DFT results

Within r²SCAN+rVV10, the cadmium tin arsenide CdSn$_2$As$_2$ (I4$_1$/amd, no. 141) is found to have an energy of formation of -0.09 eV/atom.